Computed values

| formula | system | method | remark | result |
|---|---|---|---|---|
| SiO₂/Si(001) | O vacancy (charge 0; 1.4 Å into the amorphous SiO2 from the interface; nearest its centre are Si at 1.3 Å, Si at 1.4 Å and O at 2.4 Å) in a stack | PBEsol on HSE06 geometries | atoms' shifts narrowly missed their lab check; one small model of the interface | initial-state Si 2p BE with the defect minus that without it, for one atom 1.3 Å from the defect center -0.08 eV; initial-state Si 2p BE with the defect minus that without it, for one atom 1.4 Å from the defect center -0.06 eV; defect-induced initial-state O 1s binding-energy shift averaged over 2 atoms 2.4 Å from the defect center (lower-valued of 2 site types at that distance) 0.11 eV; initial-state O 1s core-level shift (CLS) in binding energy due to the defect for a single atom at 2.4 Å from its centre (higher in value of 2 inequivalent sites there) 0.19 eV; defect-induced ΔEB(O 1s) (initial state, averaged over 2 atoms 2.5 Å from the defect center) 0.01 eV; initial-state Si 2p BE with the defect minus that without it, for one atom 3.2 Å from the defect center 0.00 eV |
| SiO₂ on 4H-SiC(0001) and (000-1) | O vacancy (charge -1; spin moment 1 μB; 1.7 Å into the amorphous SiO2 from the interface at the C face (000-1) of 4H-SiC; nearest its centre are Si at 1.8 Å, O at 2.0 Å and O at 2.5 Å) in a stack | PBEsol on HSE06 geometries | atoms' shifts narrowly missed their lab check; one small model of the interface | initial-state Si 2p BE with the defect minus that without it, for one atom 1.8 Å from the defect center -0.82 eV; initial-state O 1s BE with the defect minus that without it, for one atom 2.0 Å from the defect center 0.17 eV; initial-state O 1s BE with the defect minus that without it, for one atom 2.5 Å from the defect center -0.30 eV; initial-state Si 2p BE with the defect minus that without it, for one atom 2.6 Å from the defect center -0.59 eV; initial-state C 1s BE with the defect minus that without it, for one atom 2.8 Å from the defect center -0.09 eV; initial-state O 1s BE with the defect minus that without it, for one atom 2.9 Å from the defect center -0.59 eV |